DFT results

1. a-InGaZnO4 (low density, 5.24 g/cc), Ga atom (neighbours O at 1.82, 1.83, 1.85 and 1.89 Å; nearest metal Zn at 3.13 Å; 4.71 Å from the defect) at an O vacancy (charge +1; the missing O was bonded to 2 Ga and 1 Zn; nearest metals Ga at 1.8 Å, Zn at 2.1 Å, Ga at 2.7 Å, Zn at 3.1 Å and Zn at 3.6 Å): LAK on r2SCAN geometries (remark: a learned potential made the glass; this form is never the stable one in HSE06) net s spin on the atom (in its PAW sphere) 0.003 electrons, net p spin on the atom (in its PAW sphere) 0.003 electrons, net d spin on the atom (in its PAW sphere) 0.001 electrons